Computed values

Q: What does PBEsol on HSE06 geometries give for the (V_Si–Te_Si) defect complex in diamond cubic Si (Fd-3m) (charge 0, spin 1, about C3v symmetry) (remark: the ground state is unsure)?
A: The net spin magnetization summed over all Si sites is 1.97 electrons and the net spin magnetization summed over all Te sites is 0.03 electrons.